Computed values

With MACE-MPA-0 (machine-learned potential), we obtain for tetragonal Y<sub>3</sub>PdLiAg intermetallic in #139 a bulk modulus of 54 GPa.
With PBEsol, we obtain for trigonal niobium titanium carbide (NbTi<sub>5</sub>C<sub>6</sub>) in #164 a bulk modulus of 276 GPa.